Simulation summary

| compound | space group | case | theory | remark | result |
|---|---|---|---|---|---|
| bixbyite In2O3 | Ia-3 | Hf on In's site next to interstitial O, charge +1, C1 symmetry, local vibrational mode: the highest of 2, mainly a stretch of O-O | HSE06 at r²SCAN's lattice | its lab check passed, but had no case like this | harmonic frequency ω 1003 1/cm |
| Cl_O in amorphous In-Ga-Zn-O (In:Ga:Zn = 2:2:1) | - | Fermi level at the conduction band minimum, against ½Cl2 and ½O2 | DFT (r2SCAN) | a learned potential made the glass; not checked against measurements; some of its traps are shallow in r2SCAN, and may ionise in a larger cell | standard deviation of the formation energy over sites, charge state -1 0.66 eV |
| the reaction SiClI* → SiI* + Cl* on Si-terminated tetragonal MoSi2(112) | - | - | RPBE//rev-vdW-DF2 | - | forward activation barrier from the adsorbed reactant 0.29 eV |
| interstitial F at the coincidence interface of tetragonal MoSi2(110) with N-terminated TiN(111) | - | one solute atom per 0.71 nm², matched at 4:9 surface cells, rotated by 0.1°, TiN strained by 0.9% and 0.6% | RPBE | the same calculation in r2SCAN missed its lab check; an idealized interface, with no sites tried inside the TiN; the fracture surfaces are metastable | free-surface minus interface segregation energy per solute atom (Rice-Wang, negative = embrittling), with the solute on the MoSi2 fracture surface -1.77 eV |
| hydroxyl-covered α-Al2O3(1-102) bearing 4.1 bridging and 4.1 terminal OH per nm² | - | Cl atom (in Cl3Hf; bonded to Hf) of the adsorbed product of the step O-H* + HfCl4 → O-HfCl3* + HCl, coverage 0.82 per nm² | HSE06 ΔSCF on r²SCAN+rVV10 geometries | its lab check passed, but had no case like this; the product may have lower forms | BE(Cl 2p3/2) relative to E_vac of the surface prior to adsorption (single-line experimental calibration) 203.79 eV |
| Ge dangling bond (backed by three Ge) with added OH near the interface of Al2O3 on Ge(001) | - | 0.5 Å into the Ge from interface 2, the lower (001) face of Ge against Al2O3 | DFT (r2SCAN) | one site in one model; shallow levels aren't counted; a lower structure may be missing | thermodynamically stable charge state across the entire band gap of Ge 0.00 e |
| GaAs | - | As vacancy, charge 0, spin 1/2, about Cs symmetry, nucleus: As with 4 Ga at 2.44 to 2.48 Å, 2.48 Å from the atom with the most spin, mean of 2 alike | DD-PBE0 on HSE06 geometries | this charge is never the stable one; the isotropic part lacks core polarization | Fermi contact hyperfine constant of ⁷⁵As 116 MHz; ⁷⁵As dipolar hyperfine coupling A_dip (A∥ = A_iso + 2A_dip) 16.8 MHz |
| Al(C2H5)3 on the Al/Co-terminated (110) surface of CoAl | - | - | rev-vdW-DF2 | this method missed its lab check; some starts fell apart, so it may be short-lived | adsorption energy, with more negative values meaning stronger binding -1.70 eV; formation energy w.r.t. Al(s) + CH4(g) + H2(g) 2.71 eV |
| gas-phase dissociation RuCpH → RuH + Cp | - | - | ωB97M-V//ωB97X-D3(BJ) | not checked against measurements | bond dissociation energy D_0 3.75 eV |
| a-InGaZnO4 (cooling rate 3 K/ps) | - | In atom (bonded to 5 O; 2.65 Å from the defect) at interstitial H (charge -1; as a hydroxyl; nearest metals Zn at 2.4 Å, Ga at 2.5 Å, In at 2.6 Å, In at 2.7 Å and Zn at 3.0 Å) | DFT (r2SCAN) | such values missed their lab check, which had only other elements; a learned potential made the glass; it may ionize in a larger cell; metals trap two of the electrons, and in HSE06 such forms are almost never as stable as charge +1; includes a lasting rearrangement of the glass; the sign means little, as η is near 1 | C_Q(¹¹⁵In) -209 MHz; quadrupole asymmetry parameter η 0.97 |
| bare Pt(111) surface | - | reaction MoCp2H2 → C10H11Mo* + H* (by C-H scission; MoCp2H2 = bis(cyclopentadienyl)dihydridomolybdenum), 1.07 nm² cell | r²SCAN+rVV10 | its electronic state is in doubt | d_TS(C–H) of the bond cleaved in the reaction 1.13 Å; lower bound for the imaginary normal-mode frequency of the first-order saddle point 49 1/cm |
| amorphous In-Zn oxide (In:Zn = 1:3) | - | O atom (bonded to 2 In and 2 Zn; 3.07 Å from the defect) at interstitial H (charge -1; as a hydroxyl; nearest metals Zn at 2.6 Å, In at 2.7 Å, In at 2.8 Å, Zn at 2.9 Å and Zn at 2.9 Å) | DFT (r2SCAN) | not checked against measurements; a learned potential made the glass; it may ionize in a larger cell; metals trap two of the electrons, and in HSE06 such forms are almost never as stable as charge +1; without the cell's charged background, about 0.2 eV higher per unit of positive charge; with the core hole its sign may differ | initial-state oxygen 1s core-electron binding energy minus its mean value in the film without defects 0.17 eV; initial-state contribution to the O 1s binding energy shift, referenced to the same atom with no defect present 0.00 eV |
| pristine Mo(110) | - | Si atom (bonded to 2 H, and to 3 Mo of the surface) of intact adsorbed SiH4, coverage 0.89 per nm² | PBEsol ΔSCF on r²SCAN+rVV10 geometries | its lab check passed, but had no case like this; partly dissociated, with a bond stretched by over 18%; at best metastable, as a reacted form is lower | Fermi-referenced Si 2p3/2 XPS binding energy calibrated to a single measured peak 100.14 eV |
| single Cr atom on suspended single-layer 1T-PtS2 with one V_S in the top face | - | - | r²SCAN+rVV10 | this method missed its lab check | relative energy of the permeation transition state (reference: isolated atom) -1.21 eV; transition-state energy for passing through the sheet, relative to bulk Cr 2.54 eV; energy relative to an adatom on the pristine sheet at the transition state for passing through 0.70 eV |
| dissociation of adsorbed CH3C(O)N into adsorbed CH2C(O)N and H on Cu(111) | - | - | r²SCAN+rVV10//rev-vdW-DF2 | not checked against measurements | Δ_rE for separately adsorbed species 1.08 eV |
| methylated a-SiO2 (SiOCH model) with 2.8 Si-CH3 and 1.4 OH per nm² | - | reaction O-H* + Mo(MeCp)(CO)2(NO) → O-Mo(CO)2(NO)* + MeCpH (Mo(MeCp)(CO)2(NO) = dicarbonyl(methylcyclopentadienyl)(nitrosyl)molybdenum), 1.45 nm² cell | rev-vdW-DF2//r²SCAN+rVV10 | not checked against measurements; one patch of a glass that a learned potential made; the slab may have a lower form | adsorbed-product state energy with respect to the isolated reactants 0.07 eV; ΔE_rxn (separated reactants → separated products) 1.06 eV; energy of the separated products relative to the separated reactants, with surface annealing 0.95 eV; desorption energy of the gaseous by-product 1.00 eV |
| clean GaN(10-10) | - | etch step CHF3(g) → CF2 (near the surface, with no covalent bond to it) + F (on 1 Ga) + H (on 1 N) (CHF3 breaking its C-F bond), 0.99 nm² cell | RPBE//r²SCAN+rVV10 | not checked against measurements | activation energy from the adsorbed state 0.57 eV; barrier height relative to the separated reactants 0.67 eV; energy barrier for the reverse reaction 0.39 eV; ΔE‡_overall (maximum of E_j − E_i with state j after state i) 0.67 eV |
| Si3Ge (P-4m2) with Ga on 3.12% of the Ge sites (3.8×10²⁰ cm⁻³) | - | ordered alloy, periodic array of neutral dopants, at the undoped r2SCAN lattice, no spin-orbit coupling | DFT (r2SCAN) | not checked against measurements | energy of the conduction valley at 0.33 of the way from Γ to Z relative to the band edge (undoped host) 0.189 eV; change on doping in the energy of the conduction valley at 0.33 of the way from Γ to Z relative to the band edge -0.006 eV |
| gaseous ZnH(OtBu) | - | name: (tert-butoxo)hydridozinc | ωB97M-V//ωB97X-D3(BJ) | not checked against measurements; the ion is at best metastable | electron affinity (adiabatic) -0.12 eV; anion VDE 0.97 eV |
| hydroxylated monoclinic HfO2(-111), with 2.3 terminal OH and 2.3 bridging OH per nm² | - | C atom (bonded to H, C and N; 1.5 Å above the adsorbate-free surface's top heavy atom) of intact adsorbed imidazole, coverage 0.76 per nm² | PBEsol ΔSCF on r²SCAN+rVV10 geometries | its lab check passed, but had no case like this | BE(C 1s) relative to E_vac of the surface prior to adsorption (single-line experimental calibration) 291.24 eV |
| an isolated pair of neutral Rb and Y atoms | - | lowest electronic state found, relative to the separate atoms | scalar-relativistic ωB97M-V | not checked against measurements | interatomic potential at 0.7 Å 720.2 eV; interatomic potential at 0.8 Å 457.8 eV; interatomic potential at 0.9 Å 303.0 eV; interatomic potential at 1 Å 204.6 eV; interatomic potential at 1.1 Å 140.8 eV; interatomic potential at 1.2 Å 97.85 eV |
| NH3 adsorbed on bare Ir(111) | - | coverage 0.98 per nm², intact | rev-vdW-DF2 | - | shortest N_ads–Ir_surf bond distance 2.15 Å |
| amorphous Si44N62H26 (a model of SiN:H at 20 at.% H concentration) | - | one CO molecule, at one cell's lowest site, centred 2.26 Å from the nearest atom of the undisturbed glass, closest contact C to H 2.28 Å | r²SCAN on r²SCAN+rVV10 geometries | not checked against measurements; the glass is a bond-switching model; for the intact gas, which may also react with the glass | solution energy (relative to the free gas, negative if bound) 0.26 eV |
| gaseous ZrClBr3 | - | name: tribromochlorozirconium | ωB97M-V without VV10//ωB97X-D3(BJ) | not checked against measurements | average static electronic dipole polarizability 17.8 Å3 |
| the aqueous cleavage of the W-O bond of WO2(OH)-OWO2OH (a cluster model of WO3) by acid hydrolysis with H3O⁺ | - | 3 further explicit waters, etchant at 1 mol/L, hydrolysis | ωB97M-V/SMD//B3LYP-D4 | this method missed its lab check; probably too high, as the hydronium must stay beside the bond; includes the metal's uptake of water; the metal may hold too few waters; forms with a further bridge, which can be much lower, were left out | Gibbs free energy of the reactant complex relative to the separated reactants at 25 °C -0.7 kJ mol⁻¹; relative Gibbs free energy of the W–O cleavage TS at 25 °C (separated reactants = 0) 46.9 kJ mol⁻¹; Gibbs energy ΔG of the post-reactive complex relative to the reactants at infinite separation (25 °C) 46.0 kJ mol⁻¹ |
| breaking of the Si-Sn bond in a cluster model of SiGeSn, SiF3-SnH3, on reaction with HF in the aqueous phase | - | 3 further explicit waters, etchant at 1 mol/L, associative path | PBE0-D3(BJ)/SMD//B3LYP-D4 | this method missed its lab check; no saddle was found, so a constrained structure stands in for it | Gibbs energy at 25 °C of the third activated complex (formation of the Si–O bond and transfer of hydrogen) taking the separated reactants as zero 49.5 kJ mol⁻¹ |
| interstitial H in amorphous Ga-Zn oxide (Ga:Zn = 2:1) | - | 168-atom sample no. 3, Fermi level at the conduction band minimum, against ½H2 | DFT (r2SCAN) | a learned potential made the glass; not checked against measurements; includes a lasting rearrangement of the glass | E_form at the most stable site (OH beside 2 trapped e⁻, q = -1) 0.15 eV |
| bare Co(0001) surface | - | MoO2Cl2 adsorbed on a full inhibitor layer of aniline (bound by aniline → C6H6N* + ½ H2; 2.0 per nm²), 1.47 nm² cell, gas at 10 Pa | transition-state theory on rev-vdW-DF2//r²SCAN+rVV10 | not checked against measurements; the inhibitors move aside, over an unknown barrier; with estimated vibrations | log₁₀ of the equilibrium fractional surface coverage of the undissociated molecule at 400 °C, reactions excluded -3.9 |
| the gas-phase dissociative ionization e⁻ + TaCl4(O2CH) → TaCl3(O2CH)⁺ + Cl + 2 e⁻ | - | - | ωB97M-V//ωB97X-D3(BJ) | not checked against measurements | thermodynamic energy threshold E_thr at 0 K 10.88 eV |
| monoclinic ZrO2 | P21/c | As on O's site, charge +2, spin 1/2, on the O site with 3 Zr at a mean 2.09 Å, about C1 symmetry, nucleus: Zr with 6 O at 2.05 to 2.21 Å and 1 As at 2.58 Å, 2.58 Å from the atom with the most spin | DD-PBE0 on HSE06 geometries | this charge is never the stable one | net unpaired spin inside the atomic Voronoi polyhedron 0.058 electrons |
| orthorhombic TiSi2 | No. 70 | vacancy-mediated migration of Au, on Si's site, paired with a vacancy of Si, axes a < b < c | optB86b-vdW on r²SCAN geometries | the same calculation in r2SCAN missed its lab check | E_a for diffusion at constant c_v 0.35 eV |
| gas-phase protolysis SiH3N(CH3)2 + CH3OH → SiH2(N(CH3)2)(OCH3) + H2 | - | - | transition-state theory with Eckart tunneling on PW6B95-D3(BJ)//ωB97X-D3(BJ) | the same calculation in ωB97M-V missed its lab check on rates | decadic logarithm of the reaction rate constant in cm³ per molecule per second at 100 °C in the high-pressure limit -30.2; decadic logarithm of the reaction rate constant in cm³ per molecule per second at 200 °C in the high-pressure limit -27.0; decadic logarithm of the reaction rate constant in cm³ per molecule per second at 300 °C in the high-pressure limit -24.9; decadic logarithm of the reaction rate constant in cm³ per molecule per second at 400 °C in the high-pressure limit -23.4 |